Computed values

In-Ga-Zn oxide (amorphous, 5:1:6 metal atomic ratio), O atom (bonded to 2 In and 1 Zn at 1.92 to 2.10 Å), undefected host, quenched structure no. 2 by LAK on r2SCAN geometries (remark: such values missed their lab check; a learned potential made the glass; the sign means little, as η is near 1) => ¹⁷O quadrupole coupling constant (C_Q) -3.84 MHz
amorphous form of InGaZnO4, O atom (bonded to 2 In, 1 Ga and 1 Zn; 3.75 Å from the defect) at an O vacancy (charge +2; the missing O was bonded to 3 In and 1 Ga; nearest metals Ga at 2.2 Å, In at 2.2 Å, In at 2.3 Å, In at 2.6 Å and Ga at 3.4 Å) by LAK on r2SCAN geometries (remark: such values missed their lab check; a learned potential made the glass) => ¹⁷O quadrupole coupling constant (C_Q) 3.35 MHz
In-Ga-Zn oxide (amorphous, 2:2:1 metal atomic ratio), O atom (bonded to 2 In, 1 Ga and 1 Zn; 2.89 Å from the defect) at interstitial H (charge +1; as a hydroxyl; nearest metals Zn at 2.5 Å, Zn at 2.6 Å, Ga at 2.7 Å, In at 2.7 Å and In at 2.9 Å) by HSE06 on r2SCAN geometries (remark: such values missed their lab check; a learned potential made the glass) => ¹⁷O quadrupole coupling constant (C_Q) -2.22 MHz
In-Ga-Zn oxide (amorphous, 10:1:1 metal atomic ratio), O atom (bonded to 4 In; 3.35 Å from the defect) at an O vacancy holding one H (charge -1; as H on metal; the missing O was bonded to 3 In; nearest metals In at 2.1 Å, In at 2.2 Å, In at 2.3 Å, In at 2.6 Å and In at 3.6 Å) by HSE06 on r2SCAN geometries (remark: such values missed their lab check; a learned potential made the glass; it may ionize in a larger cell; metals trap two of the electrons, and in HSE06 such forms are almost never as stable as charge +1) => ¹⁷O quadrupole coupling constant (C_Q) -1.10 MHz
In-Ga-Zn oxide (amorphous, 5:1:3 metal atomic ratio), O atom (bonded to 2 In and 2 Zn; 2.59 Å from the defect) at interstitial H (charge -1; as H on metal; nearest metals In at 1.8 Å, In at 2.1 Å, Zn at 2.3 Å, In at 3.2 Å and In at 3.3 Å) by r²SCAN (remark: such values missed their lab check; a learned potential made the glass; usually not the lowest form at this charge; includes a lasting rearrangement of the glass; the sign means little, as η is near 1) => ¹⁷O quadrupole coupling constant (C_Q) -1.26 MHz, η_Q 0.99
In-Ga-Zn oxide (amorphous, 4:2:3 metal atomic ratio), O atom (bonded to 2 In and 1 Zn; 3.29 Å from the defect) at an O vacancy (charge +2; the missing O was bonded to 1 In, 1 Ga and 1 Zn; nearest metals Zn at 2.2 Å, In at 2.2 Å, Ga at 2.3 Å, Zn at 3.3 Å and In at 3.4 Å) by HSE06 on r2SCAN geometries (remark: such values missed their lab check; a learned potential made the glass) => ¹⁷O quadrupole coupling constant (C_Q) 5.12 MHz
amorphous Ga-Zn-O with Ga:Zn = 5:1, O atom (bonded to 2 Ga and 2 Zn; 3.36 Å from the defect) at an O vacancy (charge 0; the missing O was bonded to 3 Ga; nearest metals Ga at 1.5 Å, Ga at 1.9 Å, Ga at 2.5 Å, Ga at 3.1 Å and Ga at 3.5 Å) by HSE06 on r2SCAN geometries (remark: such values missed their lab check; a learned potential made the glass) => ¹⁷O quadrupole coupling constant (C_Q) -3.88 MHz
amorphous In-Zn-O with In:Zn = 1:1, O atom (bonded to 2 In and 2 Zn at 2.00 to 2.15 Å), undefected host, quenched structure no. 4 by r2SCAN with semicore states (remark: such values missed their lab check; a learned potential made the glass) => ¹⁷O quadrupole coupling constant (C_Q) 2.29 MHz
amorphous In-Zn-O with In:Zn = 1:5, O atom (bonded to 4 Zn at 1.98 to 2.06 Å), undefected host, quenched structure no. 1 by r2SCAN with semicore states (remark: such values missed their lab check; a learned potential made the glass) => ¹⁷O quadrupole coupling constant (C_Q) -2.35 MHz
In-Ga-Zn oxide (amorphous, 3:1:2 metal atomic ratio), O atom (bonded to 3 In and 1 Zn at 1.99 to 2.39 Å), undefected host, quenched structure no. 6 by HSE06 on r2SCAN geometries (remark: such values missed their lab check; a learned potential made the glass) => ¹⁷O quadrupole coupling constant (C_Q) -1.87 MHz
amorphous Ga2O3, O atom (bonded to 3 Ga; 3.43 Å from the defect) at an O vacancy (charge +2; the missing O was bonded to 3 Ga; nearest metals Ga at 2.6 Å, Ga at 2.8 Å, Ga at 2.8 Å, Ga at 3.0 Å and Ga at 3.2 Å) by HSE06 on r2SCAN geometries (remark: such values missed their lab check; a learned potential made the glass) => ¹⁷O quadrupole coupling constant (C_Q) 5.90 MHz
amorphous In-Ga-Zn oxide (In:Ga:Zn = 2:1:1), O atom (of a hydroxyl; neighbours Zn at 1.91 Å (which has 4 O), Zn at 2.00 Å (3 O); H at 0.979 Å; 0.98 Å from the defect) at interstitial H (charge -1; as a hydroxyl; nearest metals Zn at 2.5 Å, Zn at 2.6 Å, In at 2.6 Å, In at 2.8 Å and Ga at 2.8 Å) by LAK on r2SCAN geometries (remark: such values missed their lab check; a learned potential made the glass; metals trap two of the electrons, and in HSE06 such forms are almost never as stable as charge +1; includes a lasting rearrangement of the glass) => ¹⁷O quadrupole coupling constant (C_Q) -6.09 MHz, η_Q 0.58
amorphous In-Ga-Zn oxide (In:Ga:Zn = 2:1:3), O atom (bonded to 1 In, 1 Ga and 2 Zn; 3.90 Å from the defect) at interstitial H (charge -1; as a hydroxyl; nearest metals In at 2.5 Å, Zn at 2.7 Å, In at 2.8 Å, In at 2.8 Å and In at 3.1 Å) by HSE06 on r2SCAN geometries (remark: such values missed their lab check; a learned potential made the glass; it may ionize in a larger cell; metals trap two of the electrons, and in HSE06 such forms are almost never as stable as charge +1; includes a lasting rearrangement of the glass) => ¹⁷O quadrupole coupling constant (C_Q) 4.60 MHz
amorphous form of In2O3, O atom (bonded to 4 In; 2.79 Å from the defect) at interstitial H (charge -1; as a hydroxyl; nearest metals In at 2.6 Å, In at 2.7 Å, In at 3.0 Å, In at 3.1 Å and In at 3.2 Å) by r²SCAN (remark: such values missed their lab check; a learned potential made the glass; it may ionize in a larger cell; metals trap two of the electrons, and in HSE06 such forms are almost never as stable as charge +1; includes a lasting rearrangement of the glass) => ¹⁷O quadrupole coupling constant (C_Q) 1.87 MHz, η_Q 0.70
In-Ga-Zn oxide (amorphous, 1:1:4 metal atomic ratio), O atom (bonded to 1 In and 3 Zn; 2.83 Å from the defect) at an O vacancy (charge 0; the missing O was bonded to 1 In and 3 Zn; nearest metals Zn at 1.5 Å, Zn at 1.7 Å, In at 1.9 Å, Zn at 2.5 Å and Zn at 3.6 Å) by r²SCAN (remark: such values missed their lab check; a learned potential made the glass) => ¹⁷O quadrupole coupling constant (C_Q) 0.44 MHz, η_Q 0.74
amorphous In-Zn-O with In:Zn = 1:3, O atom (bonded to 4 Zn; 3.73 Å from the defect) at interstitial H (charge -1; as H on metal; nearest metals Zn at 1.7 Å, Zn at 1.7 Å, Zn at 2.5 Å, Zn at 2.7 Å and Zn at 2.8 Å) by LAK on r2SCAN geometries (remark: such values missed their lab check; a learned potential made the glass; usually not the lowest form at this charge) => ¹⁷O quadrupole coupling constant (C_Q) 1.45 MHz